Computed values

## Cu₄ScMg (space group F4̄3m, no. 216), Ag-on-Mg substitution (AgMg), 12.5% Ag
DFT (PBEsol) results
DOS near E_F (about ±0.4 eV): 0.514 states/eV per atom

## Ru2Ta2C3 (space group P-1)
r2SCAN meta-GGA results
average volume per atom: 12 Å³/atom

## MnTe2S6 (space group C2/m), neutral Mn-on-Te antisite, 27-atom cell
r²SCAN+rVV10 results
mean radial shift ⟨Δr⟩ of the defect's first neighbours (negative if inward): -0.276 Å
maximum displacement of a host atom from its unrelaxed position: 0.534 Å

## Pt2Ni2Cu3Ru (space group I4mm)
DFT (PBEsol) results
bulk elastic modulus: 226 GPa

## MoAl5 (space group P6322), Cd substituting for Mo, 1 in 6
DFT-LDA results
DOS near E_F (about ±0.4 eV): 0.296 states/eV per atom

## Heusler Co₂FeGe, Si-on-Co substitution (SiCo), 1 in 16
SevenNet-0 (machine-learned potential) results
substitution energy E_sub: 1.2 eV

## A15 PtTi₃, vanadium-on-Pt substitution, 1 in 8
r2SCAN meta-GGA results
unit cell dimension a: 5.026 Å
⟨d_NN⟩ (dopant site, 12-fold coordination): 2.813 Å
per-atom volume change ΔV/V_0: 0.227 %

## In₄AuIrCa₂ (space group Pm, no. 6)
HISS results
DOS near E_F (about ±0.4 eV): 0.348 states/eV per atom